{"formula": "AsNO", "sg": "I212121", "case": "using the PNO cell parameters", "xc": "r2SCAN", "K_0 [GPa]": 84}